Calculated properties

HSE06 run on GaAlSb2 (space group P-4m2), P on Ga's site, an ordered alloy finished: distance between P and its nearest neighbor Sb in the +2 charge state = 2.60 Å, off-center displacement of P (charge state +2) = 0.01 Å